Calculated properties

| Crystal | System | Functional | Remark | N 1s binding energy shift with respect to N bound to 2 C and one Zr in gas-phase TDMAZr [eV] |
|---|---|---|---|---|
| amorphous SiO2 with 4.1 Si-CH3 per nm² | N atom (in a molecule with no bond to the surface; bonded to 2 C and Zr; one of 4 alike) of intact adsorbed Zr(NMe2)4, coverage 0.69 per nm² | HSE06 ΔSCF on r²SCAN+rVV10 geometries | not checked against measurements; one small patch, and a learned potential made the glass | -0.67 |